Computed values

pristine Mo(110), surface Mo atom (bonded to 10 Mo, and to Br of the adsorbate; level with the adsorbate-free surface's top heavy atom; one of 4 alike) beside intact adsorbed HfBr4, coverage 0.89 per nm² by r²SCAN on r²SCAN+rVV10 geometries (remark: partly dissociated, with a bond stretched by over 18%) => Bader charge of Mo (ground state) 0.03 e, Bader charge of Mo (with the core hole, counting its charge) -0.39 e